Computed values

Task: estimate the HSE12s result for NaCuHgSiS4 (space group I-4).
Answer: average electron effective mass 0.24 m₀

Q: What does r2SCAN give for Ba3Sc2Bi4 (space group C2/m, no. 12) (+1.5% biaxial (100) strain at constant perpendicular cell length)?
A: The theoretical smallest valence-to-conduction band gap at the same k-point is 0.756 eV.